DFT results

clean W(110) vs. a-Si3N4 bearing 4.3 NH2/nm² and 4.3 NH/nm², initial uptake of HfCl4 after the inhibitor 2,2,6,6-tetramethyl-3,5-heptanedione (enol) (100 Pa; a layer with a one-molecule gap in each cell wherever it stays), precursor pressure of 10 Pa
functional: transition-state theory on rev-vdW-DF2//r2SCAN+rVV10 (no better than guessing on published processes)
remark: this method missed its lab check on sticking probabilities; first steps on ideal surfaces, not a film's selectivity; one patch of a glass that a learned potential made; the slab has a lower form; this approach missed its lab check on selectivity; uptake on Si3N4 may be too high; uptake on W(110) may be too high
log10 of the W(110)/Si3N4 uptake rate ratio at 150 °C: 0.0
log10 of the W(110)/Si3N4 uptake rate ratio at 250 °C: 0.0
log10 of the W(110)/Si3N4 uptake rate ratio at 350 °C: 0.0